Simulation summary

Compound  Functional  Remark  Result
ZnS (10-10) (P6₃mc) [4H polytype]/InGaP₂ (001) (P-4m2) [zincblende (100)] interface  r2SCAN+rVV10  -  work of separation 0.66 J/m²; shortest distance across 2.33 Å; interface dipole 0.49 eV
In (101) bonded to TaN-terminated Ta₂N (−12−11) (ε-Fe2N structure)  r2SCAN+rVV10  -  work of separation 2.32 J/m²; work of adhesion (at most twice the metal's surface energy) 1.03 J/m²; contact angle 0 degrees; spacing 2.29 Å
MgTiO₃ (10-14) (R-3)/BaNb₂O₆ (010) (C222₁) interface  r2SCAN+rVV10  -  work of separation 1.23 J/m²; shortest distance across 1.97 Å; interface dipole -0.05 eV
R-3m Bi(0001) on Fm-3m Co(111)  r2SCAN+rVV10  -  work of separation 1.38 J/m²; shortest distance across 2.62 Å; contact potential -1.21 eV
ScGe (111) (Cmcm)/Ta₃AlC₂ (0001) (P6₃/mmc) interface  r2SCAN+rVV10  -  work of separation 3.75 J/m²; shortest distance across 2.60 Å; contact potential -0.91 eV
Fm-3m InTe(110) on R-3m RbHoO2(10-14)  r2SCAN+rVV10  this method failed a lab check: work of separation  work of separation 0.58 J/m²
SrIn₂O₄ (001) (Pnma)/Cs₂HgO₂ (001) (I4/mmm) interface  r2SCAN+rVV10  -  work of separation 0.59 J/m²; shortest distance across 2.44 Å; interface dipole 2.62 eV
Zn (0001) bonded to YTaO₄ (−111) (M′-fergusonite structure)  r2SCAN+rVV10  this method failed a lab check: a work of adhesion's change between two substrates  work of separation 0.47 J/m²; work of adhesion (at most twice the metal's surface energy) 0.47 J/m²; contact angle 101 degrees
YPt₃ (110) (Pm-3m)/Ta (110) (Im-3m) interface  r2SCAN+rVV10  -  work of separation 5.43 J/m²; shortest distance across 2.59 Å; contact potential 0.04 eV
SrZnO₂ (001) (Pnma)/K₂PdCl₆ (111) (Fm-3m) interface  r2SCAN+rVV10  -  work of separation 0.89 J/m²; shortest distance across 2.31 Å; interface dipole -0.68 eV
BL Nb₂PdTe₆  r2SCAN+rVV10  this method failed a lab check: work of separation  work of separation 0.363 J/m²
Zr₃O (0001) (R-3c)/Rh (111) (Fm-3m) interface  r2SCAN+rVV10  -  work of separation 5.87 J/m²; shortest distance across 2.48 Å; contact potential -0.71 eV
I-42m Cu2ZnGeSe4(001) on Pnma Sb2S3(100)  r2SCAN+rVV10  -  work of separation 0.41 J/m²; shortest distance across 2.22 Å; interface dipole 0.38 eV
NiTe₂ (0001) (P-3m1)/Mo (111) (Im-3m) interface  r2SCAN+rVV10  -  work of separation 2.29 J/m²; shortest distance across 2.62 Å; contact potential 0.70 eV
Ti₈C₅ (0001) (R-3m)/WB₂ (0001) (P6₃/mmc) interface  r2SCAN+rVV10  -  work of separation 7.39 J/m²; shortest distance across 2.35 Å; contact potential -1.62 eV
P-1 HfZrO4(101) [baddeleyite (-101)] on I-42d CaGeN2(100)  r2SCAN+rVV10  -  work of separation 2.76 J/m²; shortest distance across 1.83 Å; interface dipole -0.66 eV
AgMg(110) on NiSi(210) (MnP structure)  r2SCAN+rVV10  -  work of separation 2.46 J/m²; work of adhesion (at most twice the metal's surface energy) 2.18 J/m²; contact angle 0 degrees; spacing 1.74 Å
Ba₄As₂O (101) (I4/mmm)/MgO (100) (Fm-3m) interface  r2SCAN+rVV10  -  work of separation 0.47 J/m²; shortest distance across 2.08 Å; interface dipole -0.82 eV
Ru (10-10) (P6₃/mmc)/RuP₂ (101) (Pnnm) interface  r2SCAN+rVV10  this method failed a lab check: work of separation  work of separation 4.31 J/m²
Co₂AlSi₂ (01-11) (P-3m1)/InGaAs₂ (001) (P-4m2) [zincblende (100)] interface  r2SCAN+rVV10  this method failed a lab check: work of separation  work of separation 1.43 J/m²
SrZrO₃ (110) (Pm-3m)/NdAlO₃ (11-20) (R-3c) interface  r2SCAN+rVV10  -  work of separation 2.10 J/m²; shortest distance across 1.84 Å; interface dipole -0.95 eV
Ia-3 Tm2O3(110) on Fm-3m ZrO2(110)  r2SCAN+rVV10  -  work of separation 3.36 J/m²; shortest distance across 2.09 Å; interface dipole -0.73 eV
Tc (0001) (P6₃/mmc)/NdBO₃ (011) (Pnma) interface  r2SCAN+rVV10  this method failed a lab check: work of separation  work of separation 0.93 J/m²
Fm-3m ThO2(111) on P63/mmc Sc2O2S(0001)  r2SCAN+rVV10  -  work of separation 0.98 J/m²; shortest distance across 1.97 Å; interface dipole -0.58 eV
W (110) bonded to Ti-terminated Ti₅Si₃ (10−11) (Mn5Si3 structure)  r2SCAN+rVV10  -  work of separation 4.45 J/m²; work of adhesion (at most twice the metal's surface energy) 4.45 J/m²; contact angle 82 degrees; spacing 1.91 Å
Ba₃Nb₂O₈ (01-15) (R-3m)/K₃P (10-11) (P6₃/mmc) interface  r2SCAN+rVV10  -  work of separation 0.55 J/m²; shortest distance across 2.56 Å; interface dipole 1.32 eV
PbTiO₃ (100) (P4mm)/ZnAs₂ (100) (P2₁/c) interface  r2SCAN+rVV10  -  work of separation 0.60 J/m²; shortest distance across 2.04 Å; interface dipole -0.35 eV
Ta₃I₇ (001) (Cmce)/BaTiF₆ (10-10) (R-3m) interface  r2SCAN+rVV10  -  work of separation 0.15 J/m²; shortest distance across 3.03 Å; interface dipole -0.16 eV
TiW (111) (Fd-3m) [bcc (111)]/PdHg (110) (P4/mmm) interface  r2SCAN+rVV10  -  work of separation 3.30 J/m²; shortest distance across 2.57 Å; contact potential -1.24 eV
Si₂CN₄ (100) (Aea2)/FeP₂ (010) (Pnnm) interface  r2SCAN+rVV10  -  work of separation 1.25 J/m²; shortest distance across 1.64 Å; interface dipole 0.69 eV
Cmc21 Si2N2O(110) on P21/c Bi2O3(010)  r2SCAN+rVV10  -  work of separation 1.57 J/m²; shortest distance across 1.62 Å; interface dipole 1.26 eV
TaSi₂ (10-10) (P6₄22)/BiInO₃ (100) (Pna2₁) interface  r2SCAN+rVV10  this method failed a lab check: work of separation  work of separation 2.39 J/m²